{"compound": "Al2S3", "space_group": "R-3", "system": "neutral S vacancy, 70-atom cell", "experiment": "undoped Al2S3 (P61): band gap = 4.1 eV", "method": "DFT-HSE06", "calculated maximum gap around the Fermi energy [eV]": 2.138, "calculated highest occupied to lowest unoccupied eigenvalue gap [eV]": 2.138}